DFT (PBE) predicts that the (100) surface plane of tetragonal ordered Hf0.5Ti0.5O2 (space group I-4m2) (film thickness 7.8 Å) has an electron affinity (EA) of 3.73 eV.